DFT results

According to LAK on r2SCAN geometries, an O atom (neighbours Zn at 2.05 Å (which has 4 O), In at 2.13 Å (5 O), In at 2.18 Å (5 O), In at 2.27 Å (4 O); 2.99 Å from the defect) at an O vacancy (charge +1; the missing O was bonded to 3 In; nearest metals In at 2.1 Å, In at 2.2 Å, In at 2.3 Å, Zn at 2.9 Å and Ga at 3.4 Å) in amorphous InGaZnO4 (cooled at 3 K/ps) (remark: a learned potential made the glass; this form is never the stable one in HSE06) has a s-orbital spin population in the atom's PAW sphere of 0.013 electrons and a p-electron spin moment of the atom within its PAW sphere of 0.068 electrons.